formula & space group & case & method & ¹¹B quadrupolar coupling constant C$_{Q}$ [MHz] & EFG asymmetry (V$_{xx}$ − V$_{yy}$)/V$_{zz}$ & site spin magnetisation (Voronoi-cell integration) [electrons] & atomic s spin population ρ$_{s}$ (PAW sphere) [electrons] & net p-electron spin within the atom's projector augmented-wave sphere [electrons] \\
\hline
BN & F-43m & C on B's site next to C on B's site, charge +1, spin 1/2, about Cs symmetry, nucleus: B with 4 N at 1.55 to 1.57 Å, 2.35 Å from the atom with the most spin, mean of 2 alike & HSE06 & 0.40 & 0.39 & 0.020 & 0.004 & 0.007 \\